First-principles data

crystal	system	theory	result
initial intermediate in aqueous-phase Ge–Si bond breaking by NH2O⁻ in the Ge(SiH3)2(OH)–SiH3 cluster model of SiGe	3 further explicit waters, etchant at 1 mol/L, associative path; at this point: adduct	ωB97M-V/SMD//B3LYP-D4	Ge-Si Wiberg bond order (bond to the leaving group) 0.96; IAO partial charge of the central Ge 0.34 e; IAO partial charge of the leaving silicon atom 0.43 e
transition state in the aqueous oxidation of the Ge-Si bond of GeH3-SiH3 (a cluster model of SiGe) by ClO⁻	3 further explicit waters, etchant at 1 mol/L, one-step oxidation; at this point: Ge-O forms, Si-O forms, Ge-Si breaks and O-Cl breaks	ωB97M-V/SMD//B3LYP-D4	Ge-Si Wiberg bond order (bond to the leaving group) 0.78; IAO partial charge of the central Ge 0.15 e; IAO partial charge of the leaving silicon atom 0.64 e; Wiberg bond index (WBI) for the incipient Ge–O bond 0.11
transition state in the aqueous oxidation of the Ge-Si bond of GeH(SiH3)2-SiH3 (a cluster model of SiGe) by peracetic acid with HF	3 further explicit waters, etchant at 1 mol/L, its parts already together, one-step oxidation; at this point: Ge-O forms, Si-O forms, Ge-Si breaks, O-O breaks and 4 H transfers	ωB97M-V/SMD//B3LYP-D4	Ge-Si Wiberg bond order (bond to the leaving group) 0.74; IAO partial charge of the central Ge -0.14 e; IAO partial charge of the leaving silicon atom 0.65 e; Wiberg bond index (WBI) for the incipient Ge–O bond 0.14